Calculated properties

r²SCAN gives SrPt₃Ga₄ (P4/mmm) a density of states within about 0.2 eV of the Fermi energy of 0.414 states/eV per atom. r²SCAN gives discandium carbide (R-3m) a density of states within about 0.2 eV of the Fermi energy of 0.635 states/eV per atom, a Fermi velocity averaged over the Fermi surface of 1.852 10⁵ m/s, an isotropically averaged Drude plasma energy of 1.781 eV, an in-plane Drude plasma frequency of 2.129 eV, a ħω_p,c of 0.672 eV and a product of resistivity and electron mean free path, averaged over directions of 29.09 10⁻¹⁶ Ω m².